crystal; space group; method; result
orthorhombic HfWCr; Imma; r2SCAN meta-GGA; "Fermi-level DOS projected onto Hf 5d orbitals (per eV per Hf atom) 0.28; Fermi-level DOS projected onto W 5d orbitals (per eV per W atom) 0.27; Fermi-level DOS projected onto Cr 3d orbitals (per eV per Cr atom) 0.51"
LaAuSn2; Immm; r2SCAN meta-GGA; "Fermi-level DOS projected onto La 5d orbitals (per eV per La atom) 0.53; Fermi-level DOS projected onto La 4f orbitals (per eV per La atom) 0.12; Fermi-level DOS projected onto Au 5d orbitals (per eV per Au atom) 0.092; Fermi-level DOS projected onto Sn 5s orbitals (per eV per Sn atom) 0.062; Fermi-level DOS projected onto Sn 5p orbitals (per eV per Sn atom) 0.26"
monoclinic Y6TeSe5; C2/m; r²SCAN+rVV10; "Fermi-level DOS projected onto Y 4d orbitals (per eV per Y atom) 0.70; Fermi-level DOS projected onto Te 5s orbitals (per eV per Te atom) 0.006; Fermi-level DOS projected onto Te 5p orbitals (per eV per Te atom) 0.080; Fermi-level DOS projected onto Se 4p orbitals (per eV per Se atom) 0.063"
monoclinic La3Y; C2/m; r2SCAN meta-GGA; "Fermi-level DOS projected onto La 5d orbitals (per eV per La atom) 1.13; Fermi-level DOS projected onto La 4f orbitals (per eV per La atom) 0.13; Fermi-level DOS projected onto Y 4d orbitals (per eV per Y atom) 1.01"
hexagonal Zr3Fe3GaGe2; P-62m; r2SCAN meta-GGA; "Fermi-level DOS projected onto Zr 4d orbitals (per eV per Zr atom) 0.70; Fermi-level DOS projected onto Fe 3d orbitals (per eV per Fe atom) 1.11; Fermi-level DOS projected onto Ga 4s orbitals (per eV per Ga atom) 0.013; Fermi-level DOS projected onto Ga 4p orbitals (per eV per Ga atom) 0.24; Fermi-level DOS projected onto Ge 4s orbitals (per eV per Ge atom) 0.005; Fermi-level DOS projected onto Ge 4p orbitals (per eV per Ge atom) 0.13"
tetragonal ScHfZr2O; P4/mmm; r2SCAN meta-GGA; "Fermi-level DOS projected onto Sc 3d orbitals (per eV per Sc atom) 0.63; Fermi-level DOS projected onto Hf 5d orbitals (per eV per Hf atom) 1.61; Fermi-level DOS projected onto Zr 4d orbitals (per eV per Zr atom) 0.86; Fermi-level DOS projected onto O 2p orbitals (per eV per O atom) 0.029"
InGa3; P63/mmc; r2SCAN meta-GGA; "Fermi-level DOS projected onto In 5s orbitals (per eV per In atom) 0.13; Fermi-level DOS projected onto In 5p orbitals (per eV per In atom) 0.25; Fermi-level DOS projected onto Ga 4s orbitals (per eV per Ga atom) 0.12; Fermi-level DOS projected onto Ga 4p orbitals (per eV per Ga atom) 0.29"
tetragonal YIrIn4Ga; P4/mmm; r2SCAN meta-GGA; "Fermi-level DOS projected onto Y 4d orbitals (per eV per Y atom) 0.40; Fermi-level DOS projected onto Ir 5d orbitals (per eV per Ir atom) 0.34; Fermi-level DOS projected onto In 5s orbitals (per eV per In atom) 0.059; Fermi-level DOS projected onto In 5p orbitals (per eV per In atom) 0.21; Fermi-level DOS projected onto Ga 4s orbitals (per eV per Ga atom) 0.048; Fermi-level DOS projected onto Ga 4p orbitals (per eV per Ga atom) 0.26"
cubic YScMg2; Fm-3m; r2SCAN meta-GGA; "Fermi-level DOS projected onto Y 4d orbitals (per eV per Y atom) 1.33; Fermi-level DOS projected onto Sc 3d orbitals (per eV per Sc atom) 1.56"
monoclinic Ta8W2Mo; C2/m; r2SCAN meta-GGA; "Fermi-level DOS projected onto Ta 5d orbitals (per eV per Ta atom) 0.75; Fermi-level DOS projected onto W 5d orbitals (per eV per W atom) 0.53; Fermi-level DOS projected onto Mo 4d orbitals (per eV per Mo atom) 0.56"
La3Rh2Pd2Sn4; Immm; r2SCAN meta-GGA; "Fermi-level DOS projected onto La 5d orbitals (per eV per La atom) 0.73; Fermi-level DOS projected onto La 4f orbitals (per eV per La atom) 0.068; Fermi-level DOS projected onto Rh 4d orbitals (per eV per Rh atom) 0.40; Fermi-level DOS projected onto Pd 4d orbitals (per eV per Pd atom) 0.17; Fermi-level DOS projected onto Sn 5s orbitals (per eV per Sn atom) 0.016; Fermi-level DOS projected onto Sn 5p orbitals (per eV per Sn atom) 0.37"
Y3Mg3Ir2Al; P-62m; r2SCAN meta-GGA; "Fermi-level DOS projected onto Y 4d orbitals (per eV per Y atom) 0.72; Fermi-level DOS projected onto Ir 5d orbitals (per eV per Ir atom) 0.30; Fermi-level DOS projected onto Al 3p orbitals (per eV per Al atom) 0.73"
CoNi6Al; P4/mmm; r2SCAN meta-GGA; "Fermi-level DOS projected onto Co 3d orbitals (per eV per Co atom) 0.91; Fermi-level DOS projected onto Ni 3d orbitals (per eV per Ni atom) 0.63; Fermi-level DOS projected onto Al 3p orbitals (per eV per Al atom) 0.19"
monoclinic CaNiCu; Cm; r2SCAN meta-GGA; "Fermi-level DOS projected onto Ca 3d orbitals (per eV per Ca atom) 0.23; Fermi-level DOS projected onto Ni 3d orbitals (per eV per Ni atom) 0.70; Fermi-level DOS projected onto Cu 3d orbitals (per eV per Cu atom) 0.11"
trigonal LaY2P3; P-3m1; r2SCAN meta-GGA; "Fermi-level DOS projected onto La 5d orbitals (per eV per La atom) 0.060; Fermi-level DOS projected onto La 4f orbitals (per eV per La atom) 0.017; Fermi-level DOS projected onto Y 4d orbitals (per eV per Y atom) 0.048; Fermi-level DOS projected onto P 3p orbitals (per eV per P atom) 0.062"
CaY2Au; Cmcm; r2SCAN meta-GGA; "Fermi-level DOS projected onto Ca 3d orbitals (per eV per Ca atom) 0.42; Fermi-level DOS projected onto Y 4d orbitals (per eV per Y atom) 0.90; Fermi-level DOS projected onto Au 5d orbitals (per eV per Au atom) 0.042"
Pt3IrTe8; C2/m; r²SCAN+rVV10; "Fermi-level DOS projected onto Pt 5d orbitals (per eV per Pt atom) 0.085; Fermi-level DOS projected onto Ir 5d orbitals (per eV per Ir atom) 0.13; Fermi-level DOS projected onto Te 5s orbitals (per eV per Te atom) 0.010; Fermi-level DOS projected onto Te 5p orbitals (per eV per Te atom) 0.20"
orthorhombic ScTi2N; Cmmm; r2SCAN meta-GGA; "Fermi-level DOS projected onto Sc 3d orbitals (per eV per Sc atom) 0.81; Fermi-level DOS projected onto Ti 3d orbitals (per eV per Ti atom) 1.15; Fermi-level DOS projected onto N 2p orbitals (per eV per N atom) 0.079"
tetragonal HfAg4Zn5; P4/mmm; r2SCAN meta-GGA; "Fermi-level DOS projected onto Hf 5d orbitals (per eV per Hf atom) 1.22; Fermi-level DOS projected onto Ag 4d orbitals (per eV per Ag atom) 0.036; Fermi-level DOS projected onto Zn 3d orbitals (per eV per Zn atom) 0.009"
tetragonal Ca5PdIn4; P4/mmm; r2SCAN meta-GGA; "Fermi-level DOS projected onto Ca 3d orbitals (per eV per Ca atom) 0.34; Fermi-level DOS projected onto Pd 4d orbitals (per eV per Pd atom) 0.11; Fermi-level DOS projected onto In 5s orbitals (per eV per In atom) 0.051; Fermi-level DOS projected onto In 5p orbitals (per eV per In atom) 0.49"
trigonal CaLaPt2Si2; P-3m1; r2SCAN meta-GGA; "Fermi-level DOS projected onto Ca 3d orbitals (per eV per Ca atom) 0.41; Fermi-level DOS projected onto La 5d orbitals (per eV per La atom) 0.93; Fermi-level DOS projected onto La 4f orbitals (per eV per La atom) 0.13; Fermi-level DOS projected onto Pt 5d orbitals (per eV per Pt atom) 0.46; Fermi-level DOS projected onto Si 3p orbitals (per eV per Si atom) 0.92"
tetragonal SrYSb; I4/mmm; r²SCAN+rVV10; "Fermi-level DOS projected onto Sr 4d orbitals (per eV per Sr atom) 0.52; Fermi-level DOS projected onto Y 4d orbitals (per eV per Y atom) 0.96; Fermi-level DOS projected onto Sb 5s orbitals (per eV per Sb atom) 0.010; Fermi-level DOS projected onto Sb 5p orbitals (per eV per Sb atom) 0.074"
Hf2ZrNiPd3As4; Pm; r2SCAN meta-GGA; "Fermi-level DOS projected onto Hf 5d orbitals (per eV per Hf atom) 0.14; Fermi-level DOS projected onto Zr 4d orbitals (per eV per Zr atom) 0.13; Fermi-level DOS projected onto Ni 3d orbitals (per eV per Ni atom) 0.10; Fermi-level DOS projected onto Pd 4d orbitals (per eV per Pd atom) 0.056; Fermi-level DOS projected onto As 4s orbitals (per eV per As atom) 0.003; Fermi-level DOS projected onto As 4p orbitals (per eV per As atom) 0.053"
rhombohedral Sr2Ni2Zn; R-3m; r²SCAN+rVV10; "Fermi-level DOS projected onto Sr 4d orbitals (per eV per Sr atom) 0.69; Fermi-level DOS projected onto Ni 3d orbitals (per eV per Ni atom) 0.61; Fermi-level DOS projected onto Zn 3d orbitals (per eV per Zn atom) 0.023"
Y5Ni2Te2; Cmcm; r²SCAN+rVV10; "Fermi-level DOS projected onto Y 4d orbitals (per eV per Y atom) 1.03; Fermi-level DOS projected onto Ni 3d orbitals (per eV per Ni atom) 0.38; Fermi-level DOS projected onto Te 5s orbitals (per eV per Te atom) 0.011; Fermi-level DOS projected onto Te 5p orbitals (per eV per Te atom) 0.11"
monoclinic AuSb3Se3; P2_1/m; r²SCAN+rVV10; "Fermi-level DOS projected onto Au 5d orbitals (per eV per Au atom) 0.10; Fermi-level DOS projected onto Sb 5s orbitals (per eV per Sb atom) 0.061; Fermi-level DOS projected onto Sb 5p orbitals (per eV per Sb atom) 0.36; Fermi-level DOS projected onto Se 4p orbitals (per eV per Se atom) 0.21"
orthorhombic Y2Se5; Cmcm; r²SCAN+rVV10; "Fermi-level DOS projected onto Y 4d orbitals (per eV per Y atom) 0.025; Fermi-level DOS projected onto Se 4p orbitals (per eV per Se atom) 0.17"
tetragonal Y2MgRh3Ge4; P-4m2; r2SCAN meta-GGA; "Fermi-level DOS projected onto Y 4d orbitals (per eV per Y atom) 0.64; Fermi-level DOS projected onto Rh 4d orbitals (per eV per Rh atom) 0.59; Fermi-level DOS projected onto Ge 4s orbitals (per eV per Ge atom) 0.027; Fermi-level DOS projected onto Ge 4p orbitals (per eV per Ge atom) 0.41"
trigonal NiSe2 (nickel diselenide); P-3m1; r²SCAN+rVV10; "Fermi-level DOS projected onto Ni 3d orbitals (per eV per Ni atom) 0.50; Fermi-level DOS projected onto Se 4p orbitals (per eV per Se atom) 0.36"
monoclinic Y2Pd2Cu3; C2/m; r2SCAN meta-GGA; "Fermi-level DOS projected onto Y 4d orbitals (per eV per Y atom) 0.82; Fermi-level DOS projected onto Pd 4d orbitals (per eV per Pd atom) 0.14; Fermi-level DOS projected onto Cu 3d orbitals (per eV per Cu atom) 0.11"
MgPd5Si; P4/mmm; r2SCAN meta-GGA; "Fermi-level DOS projected onto Pd 4d orbitals (per eV per Pd atom) 0.19; Fermi-level DOS projected onto Si 3p orbitals (per eV per Si atom) 0.37"
orthorhombic Sc8Zr; Fmm2; r2SCAN meta-GGA; "Fermi-level DOS projected onto Sc 3d orbitals (per eV per Sc atom) 0.76; Fermi-level DOS projected onto Zr 4d orbitals (per eV per Zr atom) 0.86"